Simulation summary

Compound	Symmetry	Functional	Result
Ga3Ti4	P63/m, #176	r²SCAN	average Bader volume of Ti 13.1 Å^3; average Bader volume of Ga 19.8 Å^3
Ga2ZnPdBa	I-4m2, #119	r²SCAN	average Bader volume of Ba 25.9 Å^3; average Bader volume of Pd 23.1 Å^3; average Bader volume of Zn 18.5 Å^3; average Bader volume of Ga 20.9 Å^3
Ga2MgBr8	C2/m, #12	r²SCAN+rVV10	average Bader volume of Mg 6.0 Å^3; average Bader volume of Ga 12.6 Å^3; average Bader volume of Br 38.0 Å^3
GaCu3Te4	R3m, #160	r²SCAN+rVV10	average Bader volume of Cu 16.4 Å^3; average Bader volume of Ga 18.8 Å^3; average Bader volume of Te 34.5 Å^3
Y2La2CSb2	I4/mmm, #139	r²SCAN+rVV10	average Bader volume of La 26.5 Å^3; average Bader volume of Y 15.7 Å^3; average Bader volume of C 17.9 Å^3; average Bader volume of Sb 44.8 Å^3
Sn2Pd4LaSr	P-6m2, #187	r²SCAN	average Bader volume of Sr 19.9 Å^3; average Bader volume of La 22.3 Å^3; average Bader volume of Pd 23.1 Å^3; average Bader volume of Sn 25.1 Å^3
Au3RhSr2Ge4	P-4m2, #115	r²SCAN	average Bader volume of Sr 18.4 Å^3; average Bader volume of Rh 21.4 Å^3; average Bader volume of Au 25.2 Å^3; average Bader volume of Ge 18.6 Å^3
CrAg2Rb3F9	P-3m1, #164	r²SCAN+U	average Bader volume of Rb 24.5 Å^3; average Bader volume of Ag 16.0 Å^3; average Bader volume of Cr 7.5 Å^3; average Bader volume of F 14.3 Å^3